First-principles data

hybrid DFT (HSE06) gives the (1 0 0) surface of In2ScY2 (P4/mbm, tetragonal) (7.8 Å thick film) (remark: doubtful: it includes the strain energy of another functional's geometry) a specific surface energy of 1.4 J m⁻².
DFT (PBEsol) gives a neutral Mg vacancy in Mg2Pt5Sb (Pbam) (32-atom cell) a density of states N(E) averaged over approximately EF ± 0.4 eV of 0.323 states/eV per atom.
HISS predicts that Pd at the Y position (15-fold site) in Mn5Si3-type Si3Y5 (1/20 substitution) has a density of states N(E) averaged over approximately EF ± 0.4 eV of 0.442 states/eV per atom.
PET-OMat-S (machine-learned potential) predicts that a neutral vacancy on the Ti sublattice in Ge2SiTi3Zr3 (P31m, trigonal) (27-atom supercell, referenced to the pure elements) has an E_f of 2.6 eV.
GAM gives LaInO (P4/nmm) (remark: doubtful: it includes the strain energy of another functional's geometry) a ΔHf of -1.8 eV per atom.
PET-MAD-S 1.6 (machine-learned potential) gives the (11-20) surface of AsF6Tl (R-3, rhombohedral) (11.3 Å thick film) a specific surface energy of 0.1 J m⁻².
OFR2 gives As substituting for Sn in Ti2NbSn (P42/mmc) (1 in 8) a density of states N(E) averaged over approximately EF ± 0.4 eV of 1.314 states/eV per atom.
PBE0-1/3 predicts that Ba3As2S8 (P-3m1) has a median energy of optical transitions of 8.761 eV.
hybrid DFT (HSE06) predicts that AsMgPt5 (P4/mmm, tetragonal) has a density of states N(E) averaged over approximately EF ± 0.4 eV of 0.328 states/eV per atom.
PET-OMat-S (machine-learned potential) gives a neutral vacancy on the Ge sublattice (6-fold site) in CoGe2Pt (P21/m, monoclinic) (32-atom supercell, referenced to the pure elements) an E_f of 2.4 eV.
hybrid DFT (HSE06) predicts that the (1 0 0) surface of Ca2Cu9Sc (C2/m, monoclinic) (4.1 Å thick film) (remark: doubtful) has a density of states N(E) averaged over approximately EF ± 0.2 eV of 0.439 states/eV per atom.
DFT (r2SCAN) predicts that the (10-10) surface of Hf4In2BN (P-3m1) (5.8 Å film) has an avg. NN distance rNN of 2.448 angstrom, a z_max − z_min of the slab's atomic positions of 6.975 angstrom and a min. internuclear distance of 2.171 angstrom.